{"formula": "glassy Nb–Zr–O (17.6 at.% Nb, 12.8 at.% Zr and 69.6 at.% O)", "xc": "r²SCAN+rVV10", "remark": "a learned potential made the glass", "gravimetric density [g/cc]": 4.774, "elastic modulus [GPa]": 91.534, "average cation coordination": 6.070, "mean bond length ⟨d⟩ [Å]": 2.041, "E_form [eV/atom]": -3.162}
{"formula": "glassy Si–Ba–O–N (28.3 at.% Si, 15.3 at.% Ba, 25.4 at.% O and 31 at.% N)", "xc": "r²SCAN+rVV10", "remark": "a learned potential made the glass", "Born effective charge averaged over Ba atoms [e]": 2.68, "Born effective charge averaged over N atoms [e]": -2.35, "Born effective charge averaged over O atoms [e]": -2.05, "Born effective charge averaged over Si atoms [e]": 2.96}
{"formula": "glassy SiAsSe (atomic ratio Si:As:Se = 13:31:56)", "xc": "r²SCAN+rVV10", "remark": "a learned potential made the glass; this method failed its lab check; its conductivities tend to be low", "600 K thermal conductivity by the Allen-Feldman (AF) method [W/m·K]": 0.142}
{"formula": "glassy SiCN:H (36 at.% Si, 20 at.% C, 28 at.% N and 16 at.% H, 2.019 g/cm3)", "xc": "r²SCAN+rVV10", "remark": "a learned potential made the glass; this method failed its lab check; its conductivities tend to be low", "diffuson thermal conductivity (Allen-Feldman) at 300 K [W/m·K]": 0.769, "thermal diffusivity a (T = 300 K) [mm²/s]": 0.484}
{"formula": "glassy Zr2Al2O7", "case": "Al-site Mg, mean over sites", "xc": "HSE06", "remark": "this method failed its lab check; a learned potential made the glass", "(0/-1) CTL above the VBM [eV]": 1.02, "(0/-1) CTL below the CBM [eV]": 4.25}
{"formula": "glassy Sc2O3", "case": "O-site C, mean over sites", "xc": "HSE06", "remark": "this method missed its lab check; a learned potential made the glass", "E_t − E_V, vertical transition -1 → 0 [eV]": 1.71, "vertical trap depth below the conduction band edge for q = -1 → 0 [eV]": 3.77, "E_t − E_V, vertical transition -1 → -2 [eV]": 4.34, "vertical trap depth below the conduction band edge for q = -1 → -2 [eV]": 1.14, "E_t − E_V, vertical transition -2 → -1 [eV]": 2.31, "vertical trap depth below the conduction band edge for q = -2 → -1 [eV]": 3.17}
{"formula": "amorphous Ta2O5", "case": "H on O's site, mean over sites", "xc": "HSE06", "remark": "this method failed its lab check; a learned potential made the glass", "effective correlation energy U for charge state 0 [eV]": 0.21}
{"formula": "amorphous Zr45Si29Ti20Mo6", "xc": "r2SCAN", "remark": "a learned potential made the glass; this method failed its lab check", "total thermal conductivity at 300 K [W/m·K]": 4.24, "electronic thermal conductivity κ_e at T = 300 K [W/m·K]": 3.69, "lattice thermal conductivity at 300 K [W/m·K]": 0.55}
{"formula": "glassy Al–Hf–O–N (29.6 at.% Al, 9.9 at.% Hf, 53.3 at.% O and 7.3 at.% N)", "xc": "r²SCAN+rVV10", "remark": "a learned potential made the glass", "harmonic specific heat at 100 K [J/(g K)]": 0.151, "harmonic specific heat at 150 K [J/(g K)]": 0.254, "harmonic specific heat at 200 K [J/(g K)]": 0.344, "harmonic specific heat at 250 K [J/(g K)]": 0.418, "harmonic specific heat at 300 K [J/(g K)]": 0.475, "harmonic specific heat at 400 K [J/(g K)]": 0.553}
{"formula": "glassy InGaTeSe (atomic ratio In:Ga:Te:Se = 14:8:73:5)", "xc": "r²SCAN with HSE06's shift", "remark": "a learned potential made the glass", "n at 1550 nm": 4.194}
{"formula": "non-crystalline TaTiNi (atomic ratio Ta:Ti:Ni = 46:44:10)", "xc": "r2SCAN", "remark": "a learned potential made the glass; some cells are partly ordered", "ρ_KG(300 K) [μΩ·cm]": 155}
{"formula": "amorphous Ti43Nb29Si28 oxide", "xc": "r²SCAN+rVV10", "remark": "a learned potential made the glass", "Born effective charge averaged over Nb atoms [e]": 5.90, "Born effective charge averaged over O atoms [e]": -2.29, "Born effective charge averaged over Si atoms [e]": 3.99, "Born effective charge averaged over Ti atoms [e]": 4.87}